Calculated properties

potassium lithium mercury fluoride (KLiHgF6) in P312, (11-20)-oriented surface, 5.4 Å film
functional: HSE06
electron affinity χ: 7.35 eV